ordered Cs1.5K0.5MgI4 (space group P-3m1) by r2SCAN+rVV10 -> shortest Mg–I distance 2.65 Å, shortest K–I distance 3.30 Å, shortest Cs–I distance 3.66 Å
Y3SbS (space group Pnma) by r2SCAN+rVV10 -> shortest Y–S distance 2.64 Å, shortest Y–Sb distance 3.16 Å
ordered In0.75Al0.25Sb (space group I-42m) by r2SCAN+rVV10 -> shortest Al–Sb distance 2.67 Å, shortest In–Sb distance 2.82 Å
K5AsS4F2 (space group Amm2) by r2SCAN+rVV10 -> shortest As–S distance 2.17 Å, shortest K–F distance 2.51 Å
Rb2Cu(H2P2O7)2·2H2O (space group P-1) by r2SCAN+U -> shortest H–O distance 0.97 Å, shortest P–O distance 1.50 Å, shortest Cu–O distance 1.97 Å, shortest Rb–O distance 2.94 Å
C6H7NO3S (space group P21/c) by r2SCAN+rVV10 -> shortest H–N distance 1.03 Å, shortest C–H distance 1.08 Å, smallest carbon–carbon separation d_min 1.38 Å, shortest O–S distance 1.46 Å
AuCaSr2 (space group Pnma) by r²SCAN -> shortest Ca–Au distance 2.97 Å, shortest Sr–Au distance 3.24 Å
PtCaO3 (space group R-3) by r²SCAN -> shortest Pt–O distance 2.02 Å, shortest Ca–O distance 2.23 Å